With r²SCAN+rVV10, averaged at 300 K, we obtain for HgBe2F6 (C2/c) a mean hole effective mass m$_{h}$* of 5.35 m_0. Calculations on SrPb(BO$_{3}$)$_{2}$ (R-3) with r²SCAN+rVV10, averaged at 300 K yield a mean hole effective mass m$_{h}$* of 3.00 m_0. With r²SCAN+rVV10, averaged at 300 K, we obtain for CdThV2O8 (I-4m2) a mean hole effective mass m$_{h}$* of 4.87 m_0. With r²SCAN+rVV10, averaged at 300 K, we obtain for PbInF7 (P-1) a mean hole effective mass m$_{h}$* of 29.64 m_0. Calculations on BiCdO$_{2}$Cl (P2$_{1}$/m) with r²SCAN+rVV10, averaged at 300 K yield a mean hole effective mass m$_{h}$* of 2.69 m_0. Calculations on TiO$_{2}$ (I-42d) with r²SCAN+rVV10, averaged at 300 K yield a mean hole effective mass m$_{h}$* of 2.09 m_0. When TiO2 (anatase, I41/amd) is measured, the hole mass is 0.8 m_e. Calculations on K$_{2}$CdI$_{2}$F$_{2}$ (I4/mmm) with r²SCAN, averaged at 300 K yield a mean hole effective mass m$_{h}$* of 2.44 m_0. With r²SCAN+rVV10, averaged at 300 K, we obtain for Li$_{2}$GeF$_{6}$ (P-31m) a mean hole effective mass m$_{h}$* of 12.55 m_0. With r²SCAN, averaged at 300 K, we obtain for Bi(IO$_{3}$)$_{2}$Cl (C2) a mean hole effective mass m$_{h}$* of 1.07 m_0. Calculations on PbMg(BO3)2 (R-3) with r²SCAN+rVV10, averaged at 300 K yield a mean hole effective mass m$_{h}$* of 3.51 m_0. Calculations on MgGa$_{2}$GeO$_{6}$ (R3) with r²SCAN+rVV10, averaged at 300 K yield a mean hole effective mass m$_{h}$* of 2.65 m_0. Calculations on BiInF8 (P6222) with r²SCAN+rVV10, averaged at 300 K yield a mean hole effective mass m$_{h}$* of 26.69 m_0. Calculations on TlGaF6 (Pmmm) with r²SCAN, averaged at 300 K yield a mean hole effective mass m$_{h}$* of 5.21 m_0. With r²SCAN+rVV10, averaged at 300 K, we obtain for CaBiO$_{2}$Cl (P2$_{1}$/m) a mean hole effective mass m$_{h}$* of 1.93 m_0. Calculations on BeInF$_{5}$ (P-1) with r²SCAN+rVV10, averaged at 300 K yield a mean hole effective mass m$_{h}$* of 7.43 m_0. Calculations on Pb$_{2}$Cd(PO$_{4}$)$_{2}$ (C2/c) with r²SCAN+rVV10, averaged at 300 K yield a mean hole effective mass m$_{h}$* of 3.84 m_0. Calculations on Be3Ga7AlI16 (P1) with r²SCAN+rVV10, averaged at 300 K yield a mean hole effective mass m$_{h}$* of 1.94 m_0. Calculations on TlSbF$_{6}$ (R-3) with r²SCAN, averaged at 300 K yield a mean hole effective mass m$_{h}$* of 4.75 m_0. With r²SCAN+rVV10, averaged at 300 K, we obtain for YInF$_{6}$ (R-3) a mean hole effective mass m$_{h}$* of 11.07 m_0. With r²SCAN+rVV10, averaged at 300 K, we obtain for calcite-type GaBO$_{3}$ a mean hole effective mass m$_{h}$* of 2.38 m_0. With r²SCAN, averaged at 300 K, we obtain for Rb$_{2}$CdF$_{4}$ (I4/mmm) a mean hole effective mass m$_{h}$* of 1.63 m_0. Calculations on ordered In$_{0.5}$Al$_{0.5}$F$_{3}$ (R-3) with r²SCAN+rVV10, averaged at 300 K yield a mean hole effective mass m$_{h}$* of 6.41 m_0. With r²SCAN+rVV10, averaged at 300 K, we obtain for CaAl$_{2}$O(BO$_{3}$)$_{2}$ (R32) a mean hole effective mass m$_{h}$* of 7.28 m_0. Calculations on delafossite AgScO$_{2}$ with r²SCAN+rVV10, averaged at 300 K yield a mean hole effective mass m$_{h}$* of 0.90 m_0.